compound	symmetry	system	method	remark	result
Si(OEt)4 adsorbed on bare rutile SnO2(110)	-	coverage 0.78 per nm², reacted: split into SiC6H15O3 (on O and Sn) and C2H5O (on Sn), 1 Si-O bond opened	rev-vdW-DF2//r2SCAN+rVV10	not checked against measurements; depends on the slab's thickness; other products may be lower	ΔE_ads, reactive, from the gas phase (exothermic < 0) -3.03 eV
clean Ru(0001)	-	N atom (bonded to 2 C and Al, and to Ru of the surface; one of 3 alike) of intact adsorbed Al(NMe2)3, θ = 0.99 nm⁻²	RPBE ΔSCF on r2SCAN+rVV10 geometries	its lab check passed, but had no case like this	N 1s BE (vs. EF, one-point calibration to experiment) 398.72 eV
AA-stacked bilayer 1T-PtS₂	-	stacking notation starts at the bottom, capitals mark anions	HSE06 on r2SCAN+rVV10 geometries	not checked against measurements	computed electronic band gap 1.80 eV
bare Mo(110)	-	C atom (bonded to 2 H, C and Zn) of intact adsorbed ZnEt2, coverage 0.89 per nm²	r2SCAN ΔSCF on r2SCAN+rVV10 geometries	not checked against measurements; at best metastable, as a reacted form is lower	core-level C 1s binding-energy shift (relative to C bonded to 2 H, C and Zn in gaseous ZnEt2, after adding the adsorbate-free surface's work function) -1.70 eV; initial-state part of the C 1s shift (relative to C bonded to 2 H, C and Zn in gaseous ZnEt2, after adding the adsorbate-free surface's work function) 0.82 eV; final-state (screening) part of the C 1s shift (relative to C bonded to 2 H, C and Zn in gaseous ZnEt2, after adding the adsorbate-free surface's work function) -2.52 eV
amorphous In-Ga-Zn oxide (In:Ga:Zn = 3:1:2)	-	In atom (bonded to 6 O; 2.62 Å from the defect) at interstitial H (charge +1; as a hydroxyl; nearest metals Zn at 2.3 Å, Zn at 2.5 Å, Zn at 2.5 Å, In at 2.6 Å and In at 2.7 Å)	r2SCAN	such values missed their lab check, which had only other elements; a learned potential made the glass	¹¹⁵In nuclear quadrupole coupling constant (C_Q) -133 MHz; EFG asymmetry parameter η 0.88
gaseous Ni(C2H4)(CO)2⁻	-	doublet, anion of: dicarbonyl(ethylene)nickel	ωB97X-D3(BJ)	-	shortest central atom–ligand distance d(Ni–C) 1.767 angstrom; longest center-to-ligand Ni–C distance 1.998 angstrom; C–Ni–C angle 116 deg; C-Ni-C2H4 angle 122 degrees
gas-phase dissociative ionization e⁻ + ZrF4(NMe3) → ZrF4 + NMe3⁺ + 2 e⁻	-	-	B2GP-PLYP-D3(BJ)//ωB97X-D3(BJ)	not checked against measurements	minimum energy thermochemically required for the reaction at 0 K 8.95 eV
gaseous Nb(SH)2	-	name: bis(sulfanyl)niobium	r2SCAN-D4//ωB97X-D3(BJ)	the doublet is spin-contaminated, so the true gap may differ much	electronic energy of the doublet relative to the quartet 0.38 eV
ScAl₇N₈	#8	C interstitial defect (Cᵢ), alloy with an ordered atomic arrangement	r2SCAN with HSE06 band edges	a lower state may be missing; an unsure finite-size correction; the host's gap may be too narrow	(+4/+3) defect level above the top of the valence band 1.03 eV; (+4/+3) defect level below the bottom of the conduction band 4.32 eV; (+3/+2) defect level above the top of the valence band 1.42 eV; (+3/+2) defect level below the bottom of the conduction band 3.92 eV
adsorbed layer of CHC on Si-terminated Mo₅Si₃(110)	-	periodic surface cell of 1.01 square nanometres	rev-vdW-DF2	-	work function Φ at 1.0 nm⁻² 4.71 eV; adsorbate Bader charge, averaged over the adlayer, at 1.0 adsorbates/nm² -1.29 e; work function Φ at 3.0 nm⁻² 4.36 eV; adsorbate Bader charge, averaged over the adlayer, at 3.0 adsorbates/nm² -1.11 e; work function Φ at 4.0 nm⁻² 4.18 eV; adsorbate Bader charge, averaged over the adlayer, at 4.0 adsorbates/nm² -1.18 e
elementary step WO₂(CH₃)Cl* + * → WO₂Cl* + CH₃* on W(110)	-	-	r2SCAN+rVV10//rev-vdW-DF2	the same calculation in rev-vdW-DF2 missed its lab check; an earlier saddle may be higher; the saddle is mainly another motion than the bond's breaking	barrier height from the adsorbed reactant to the transition state 0.45 eV
gas-phase reaction e + Co(SiCl₃)(CO)₂ → SiCl₃⁺ + Co(CO)₂ + 2e	-	-	ωB97M-V//ωB97X-D3(BJ)	not checked against measurements; the double hybrid and the other functionals disagree; a ground state's spin is unsure	minimum energy thermochemically required for the reaction at 0 K 10.06 eV
aqueous cleavage of the Si-O bond of SiH-O at a corner of the cage Si4O6, whose other corners bear H (a cluster model of hydrogen silsesquioxane) by HF2⁻	-	plus 3 explicit H2O, etchant conc. 1 M, proceeding associatively	ωB97M-V/SMD//B3LYP-D4	this method missed its lab check; rough, as its top isn't a saddle	activation free energy at 25 °C (largest rise from the reactants or any earlier minimum) 32.5 kJ mol⁻¹; lg(k/s⁻¹) per bond from Eyring theory at 25 °C and c(etchant) = 1 mol/L 7.1; log10 of the bimolecular Eyring rate constant per bond (L mol⁻¹ s⁻¹, 25 °C, dilute limit) 7.1
substrate-free film of 10 cation layers cut parallel to (112̄0) from a wurtzite-type ZnO crystal (P63mc)	-	substitutional NH on O sites, 1 per side per 29 Å² cell	PBEsol on r2SCAN+rVV10 geometries	not checked against measurements; sensitive to the arrangement of H	magnitude of the vacuum potential step across the slab 0.01 eV
Cu (copper)	#225	Si_Cu + O_i defect complex, 108-site cell, d_pair = 3.28 Å, 3 host neighbors in common, CN(O–Cu) = 6	r2SCAN	not checked against measurements	E_bind (> 0 attractive, < 0 repulsive) -0.090 eV
zinc-blende SiGe	#216	Mg interstitial defect (Mgᵢ), ordered alloy, at the energy minimum of the migration path	PBEsol	not checked against measurements	ΔV_rel (q = +2, EF = EV) 16.8 Å³; relaxation volume (charge state +2, electron reservoir at the CBM) 10.6 Å³
wurtzite AlN with Zn on 8.33% of the cation sites and Ti on 8.33% of the cation sites	-	(0001) film at +2% biaxial strain, one quasi-random Al40Zn4Ti4N48 cell	r2SCAN+rVV10	this method missed its lab check	k_t² 14.4 %
near-interface oxygen vacancy at SiO₂/4H-SiC(112̄0)	-	2.2 Å into the amorphous SiO2 from interface 2, at a site bonded to 2 Si, Fermi level at the VBM of 4H-SiC, against O2 molecules	HISS	one site in one model; not converged with the cell's size; not checked against measurements	formation energy (q = +2) 6.41 eV
polar o-phase (Pca21) HfO₂ (110) film with 8 layers of metal ions and vacuum on both sides	-	polar axis along c, 1 HCl adsorbed on each surface per 36 Å² cell	r2SCAN+rVV10	not checked against measurements	mean cation q_Bader (cation layer 1 from the surface, two-face average) 2.61 e; mean cation q_Bader (cation layer 2 from the surface, two-face average) 2.66 e; mean cation q_Bader (cation layer 3 from the surface, two-face average) 2.66 e; mean cation q_Bader (cation layer 4 from the surface, two-face average) 2.66 e
AlSb	F-43m	-	PBEsol (partly with r2SCAN force constants) + 3- and 4-phonon and isotope scattering	not checked against measurements	mode-averaged phonon scattering rate at 300 K for a frequency of 0.5 THz 1.7 ns⁻¹; mode-averaged phonon scattering rate at 300 K for a frequency of 1 THz 3.0 ns⁻¹; mode-averaged phonon scattering rate at 300 K for a frequency of 1.5 THz 17 ns⁻¹; mode-averaged phonon scattering rate at 300 K for a frequency of 2 THz 35 ns⁻¹; mode-averaged phonon scattering rate at 300 K for a frequency of 3 THz 35 ns⁻¹
reaction CuCl* + Al* → AlCl* + Cu* on Al-terminated θ-CuAl2(001) precovered with 15.7 Al per nm²	-	periodic surface cell of 1.46 square nanometres	r2SCAN+rVV10//rev-vdW-DF2	the same calculation in rev-vdW-DF2 missed its lab check on clean surfaces' barriers; the surface itself rearranges; an adsorbed state may be short-lived; the barrier may be too low, as DFT didn't follow the whole path; only an estimate, as no saddle converged	Ea of the reverse step, with the products adsorbed apart as the reference 0.86 eV
a-Ga-Zn-O (cation ratio Ga:Zn = 1:1)	-	O atom (bonded to 1 Ga and 3 Zn; 3.50 Å from the defect) at an O vacancy holding two H (charge +2; as one H on metal and a hydroxyl; the missing O was bonded to 2 Ga and 2 Zn; nearest metals Ga at 1.8 Å, Zn at 2.6 Å, Zn at 2.9 Å, Ga at 3.0 Å and Zn at 3.1 Å)	LAK on r2SCAN geometries	such values missed their lab check; a learned potential made the glass	electric quadrupole coupling constant C_Q of the O-17 nucleus 1.98 MHz
clean Ir(111)	-	C atom (bonded to 3 C, and to Ir of the surface) of intact adsorbed (1,3-cyclohexadiene)(methylcyclopentadienyl)iridium, θ = 0.98 nm⁻²	r2SCAN+rVV10	partly dissociated, with a bond stretched by over 18%	shortest C-C bond distance 1.44 angstrom; largest bonded C–C distance 1.49 angstrom; C(adsorbate)-Ir(surface) bond distance 2.34 angstrom; height relative to the topmost heavy atom of the surface before adsorption 2.6 angstrom
YRh₂Si	#194	structure optimized with r2SCAN	r2SCAN	-	a-axis ρ₀λ figure of merit in the constant-mean-free-path approximation 60.8 ×10⁻¹⁶ Ω m²; ρ₀λ product along c (constant mean free path approximation) 11.5 ×10⁻¹⁶ Ω m²; resistivity times electron mean free path (same λ for all states, from the directional mean of the conductivity) 25.1 ×10⁻¹⁶ Ω m²